DFT-r2SCAN run on Co3In2Ge2 [C2/m] finished: plasma frequency = 2.31 eV, root mean square (RMS) electron velocity on the Fermi surface = 2.84 ×10⁵ m/s, ρ0 × λ = 28.0 ×10⁻¹⁶ Ω m², minimum plasma frequency = 2.06 eV, largest principal plasma frequency = 2.52 eV, electrical resistivity times electron mean free path (ρ·λ) for transport along the best axis = 24.7 ×10⁻¹⁶ Ω m²
DFT-r2SCAN run on rhombohedral Mg₄RhPt₂Au [R3̄m, rhombohedral] finished: plasma frequency = 6.25 eV, root mean square (RMS) electron velocity on the Fermi surface = 6.99 ×10⁵ m/s, ρ0 × λ = 9.67 ×10⁻¹⁶ Ω m², minimum plasma frequency = 6.11 eV, largest principal plasma frequency = 6.32 eV, electrical resistivity times electron mean free path (ρ·λ) for transport along the best axis = 9.56 ×10⁻¹⁶ Ω m²
r2SCAN+rVV10 run on tetragonal YCu₂Sb₂O₄Se₂ [I4/mmm, tetragonal] finished: plasma frequency = 2.03 eV, root mean square (RMS) electron velocity on the Fermi surface = 3.75 ×10⁵ m/s, ρ0 × λ = 45.7 ×10⁻¹⁶ Ω m², minimum plasma frequency = 0.58 eV, largest principal plasma frequency = 2.45 eV, electrical resistivity times electron mean free path (ρ·λ) for transport along the best axis = 31.6 ×10⁻¹⁶ Ω m²
DFT-r2SCAN run on tetragonal Hf₂Co₅ZnB₂ [P4/mbm, tetragonal] finished: plasma frequency = 2.46 eV, root mean square (RMS) electron velocity on the Fermi surface = 3.61 ×10⁵ m/s, ρ0 × λ = 32.0 ×10⁻¹⁶ Ω m², minimum plasma frequency = 0.92 eV, largest principal plasma frequency = 4.05 eV, electrical resistivity times electron mean free path (ρ·λ) for transport along the best axis = 12.3 ×10⁻¹⁶ Ω m²
r2SCAN+rVV10 run on monoclinic TiNb₂S₆ [C2/m, monoclinic] finished: plasma frequency = 3.64 eV, root mean square (RMS) electron velocity on the Fermi surface = 4.51 ×10⁵ m/s, ρ0 × λ = 17.4 ×10⁻¹⁶ Ω m², minimum plasma frequency = 1.48 eV, largest principal plasma frequency = 4.55 eV, electrical resistivity times electron mean free path (ρ·λ) for transport along the best axis = 11.0 ×10⁻¹⁶ Ω m²
DFT-r2SCAN run on tetragonal Rh₅SnAs [P4/mmm, tetragonal] finished: plasma frequency = 4.29 eV, root mean square (RMS) electron velocity on the Fermi surface = 3.44 ×10⁵ m/s, ρ0 × λ = 10.1 ×10⁻¹⁶ Ω m², minimum plasma frequency = 4.12 eV, largest principal plasma frequency = 4.60 eV, electrical resistivity times electron mean free path (ρ·λ) for transport along the best axis = 8.46 ×10⁻¹⁶ Ω m²
DFT-r2SCAN run on tetragonal FePd₆In [P4/mmm, tetragonal] finished: plasma frequency = 4.65 eV, root mean square (RMS) electron velocity on the Fermi surface = 4.69 ×10⁵ m/s, ρ0 × λ = 13.3 ×10⁻¹⁶ Ω m², minimum plasma frequency = 4.44 eV, largest principal plasma frequency = 4.76 eV, electrical resistivity times electron mean free path (ρ·λ) for transport along the best axis = 12.7 ×10⁻¹⁶ Ω m²
DFT-r2SCAN run on tetragonal Y₂FeRuSi₂ [P4̄m2, tetragonal] finished: plasma frequency = 1.89 eV, root mean square (RMS) electron velocity on the Fermi surface = 2.35 ×10⁵ m/s, ρ0 × λ = 35.4 ×10⁻¹⁶ Ω m², minimum plasma frequency = 1.83 eV, largest principal plasma frequency = 2.01 eV, electrical resistivity times electron mean free path (ρ·λ) for transport along the best axis = 35.2 ×10⁻¹⁶ Ω m²
DFT-r2SCAN run on orthorhombic CrCoP [Pnma, orthorhombic] finished: plasma frequency = 1.63 eV, root mean square (RMS) electron velocity on the Fermi surface = 1.58 ×10⁵ m/s, ρ0 × λ = 31.8 ×10⁻¹⁶ Ω m², minimum plasma frequency = 1.01 eV, largest principal plasma frequency = 2.31 eV, electrical resistivity times electron mean free path (ρ·λ) for transport along the best axis = 17.0 ×10⁻¹⁶ Ω m²
DFT-r2SCAN run on Y3PtIn3Sn2 [P-62m] finished: plasma frequency = 3.42 eV, root mean square (RMS) electron velocity on the Fermi surface = 4.76 ×10⁵ m/s, ρ0 × λ = 21.7 ×10⁻¹⁶ Ω m², minimum plasma frequency = 2.99 eV, largest principal plasma frequency = 3.61 eV, electrical resistivity times electron mean free path (ρ·λ) for transport along the best axis = 20.0 ×10⁻¹⁶ Ω m²
DFT-r2SCAN run on rhombohedral YAgAl₂ [R3̄m, rhombohedral] finished: plasma frequency = 3.36 eV, root mean square (RMS) electron velocity on the Fermi surface = 3.93 ×10⁵ m/s, ρ0 × λ = 18.9 ×10⁻¹⁶ Ω m², minimum plasma frequency = 2.61 eV, largest principal plasma frequency = 3.68 eV, electrical resistivity times electron mean free path (ρ·λ) for transport along the best axis = 16.3 ×10⁻¹⁶ Ω m²
DFT-r2SCAN run on orthorhombic Ti₆Zn₅Ga [Cmmm, orthorhombic] finished: plasma frequency = 2.31 eV, root mean square (RMS) electron velocity on the Fermi surface = 2.21 ×10⁵ m/s, ρ0 × λ = 21.5 ×10⁻¹⁶ Ω m², minimum plasma frequency = 2.25 eV, largest principal plasma frequency = 2.36 eV, electrical resistivity times electron mean free path (ρ·λ) for transport along the best axis = 20.8 ×10⁻¹⁶ Ω m²
DFT-r2SCAN run on cubic RhPdZnGa [F4̄3m, cubic] finished: plasma frequency = 5.91 eV, root mean square (RMS) electron velocity on the Fermi surface = 6.08 ×10⁵ m/s, ρ0 × λ = 11.2 ×10⁻¹⁶ Ω m²
DFT-r2SCAN run on rhombohedral SrAu₉Bi₂ [R3̄m, rhombohedral] finished: plasma frequency = 3.83 eV, root mean square (RMS) electron velocity on the Fermi surface = 5.97 ×10⁵ m/s, ρ0 × λ = 21.2 ×10⁻¹⁶ Ω m², minimum plasma frequency = 3.81 eV, largest principal plasma frequency = 3.84 eV, electrical resistivity times electron mean free path (ρ·λ) for transport along the best axis = 21.0 ×10⁻¹⁶ Ω m²
DFT-r2SCAN run on orthorhombic YCu₅Al [Pnma, orthorhombic] finished: plasma frequency = 3.79 eV, root mean square (RMS) electron velocity on the Fermi surface = 4.14 ×10⁵ m/s, ρ0 × λ = 15.3 ×10⁻¹⁶ Ω m², minimum plasma frequency = 3.50 eV, largest principal plasma frequency = 4.12 eV, electrical resistivity times electron mean free path (ρ·λ) for transport along the best axis = 12.6 ×10⁻¹⁶ Ω m²
DFT-r2SCAN run on monoclinic Ca₃Ir₂As₄ [C2/m, monoclinic] finished: plasma frequency = 2.84 eV, root mean square (RMS) electron velocity on the Fermi surface = 4.08 ×10⁵ m/s, ρ0 × λ = 26.3 ×10⁻¹⁶ Ω m², minimum plasma frequency = 1.31 eV, largest principal plasma frequency = 3.63 eV, electrical resistivity times electron mean free path (ρ·λ) for transport along the best axis = 16.7 ×10⁻¹⁶ Ω m²
DFT-r2SCAN run on orthorhombic Cu₄Se₃Br [Pmn2₁, orthorhombic] finished: plasma frequency = 2.63 eV, root mean square (RMS) electron velocity on the Fermi surface = 2.87 ×10⁵ m/s, ρ0 × λ = 23.0 ×10⁻¹⁶ Ω m², minimum plasma frequency = 2.27 eV, largest principal plasma frequency = 3.20 eV, electrical resistivity times electron mean free path (ρ·λ) for transport along the best axis = 15.8 ×10⁻¹⁶ Ω m²
DFT-r2SCAN run on tetragonal CaCoRhGe₂ [I4̄m2, tetragonal] finished: plasma frequency = 3.65 eV, root mean square (RMS) electron velocity on the Fermi surface = 5.31 ×10⁵ m/s, ρ0 × λ = 20.3 ×10⁻¹⁶ Ω m², minimum plasma frequency = 3.24 eV, largest principal plasma frequency = 4.37 eV, electrical resistivity times electron mean free path (ρ·λ) for transport along the best axis = 15.7 ×10⁻¹⁶ Ω m²
DFT-r2SCAN run on MgIr2B2 [I4/mmm] finished: plasma frequency = 3.37 eV, root mean square (RMS) electron velocity on the Fermi surface = 6.32 ×10⁵ m/s, ρ0 × λ = 30.7 ×10⁻¹⁶ Ω m², minimum plasma frequency = 2.60 eV, largest principal plasma frequency = 3.69 eV, electrical resistivity times electron mean free path (ρ·λ) for transport along the best axis = 24.5 ×10⁻¹⁶ Ω m²
DFT-r2SCAN run on tetragonal Ba₂Zn₄AlGe₃ [P4̄m2, tetragonal] finished: plasma frequency = 3.88 eV, root mean square (RMS) electron velocity on the Fermi surface = 7.15 ×10⁵ m/s, ρ0 × λ = 26.8 ×10⁻¹⁶ Ω m², minimum plasma frequency = 1.41 eV, largest principal plasma frequency = 4.65 eV, electrical resistivity times electron mean free path (ρ·λ) for transport along the best axis = 19.5 ×10⁻¹⁶ Ω m²
r2SCAN+rVV10 run on Na3PaPu2Te6 [C2/m] finished: plasma frequency = 0.28 eV, root mean square (RMS) electron velocity on the Fermi surface = 0.33 ×10⁵ m/s, ρ0 × λ = 245 ×10⁻¹⁶ Ω m², minimum plasma frequency = 0.13 eV, largest principal plasma frequency = 0.34 eV, electrical resistivity times electron mean free path (ρ·λ) for transport along the best axis = 158 ×10⁻¹⁶ Ω m²
r2SCAN+rVV10 run on monoclinic Cs₃IBr [P2₁/m, monoclinic] finished: plasma frequency = 1.10 eV, root mean square (RMS) electron velocity on the Fermi surface = 3.76 ×10⁵ m/s, ρ0 × λ = 154 ×10⁻¹⁶ Ω m², minimum plasma frequency = 0.24 eV, largest principal plasma frequency = 1.87 eV, electrical resistivity times electron mean free path (ρ·λ) for transport along the best axis = 54.0 ×10⁻¹⁶ Ω m²
DFT-r2SCAN run on tetragonal SrPd₂Al₂ [P4/nmm, tetragonal] finished: plasma frequency = 4.98 eV, root mean square (RMS) electron velocity on the Fermi surface = 6.28 ×10⁵ m/s, ρ0 × λ = 13.2 ×10⁻¹⁶ Ω m², minimum plasma frequency = 3.59 eV, largest principal plasma frequency = 5.55 eV, electrical resistivity times electron mean free path (ρ·λ) for transport along the best axis = 10.4 ×10⁻¹⁶ Ω m²
DFT-r2SCAN run on tetragonal Ta₂ZnGa₂Al₃ [P4̄m2, tetragonal] finished: plasma frequency = 3.38 eV, root mean square (RMS) electron velocity on the Fermi surface = 5.40 ×10⁵ m/s, ρ0 × λ = 23.8 ×10⁻¹⁶ Ω m², minimum plasma frequency = 3.24 eV, largest principal plasma frequency = 3.65 eV, electrical resistivity times electron mean free path (ρ·λ) for transport along the best axis = 20.6 ×10⁻¹⁶ Ω m²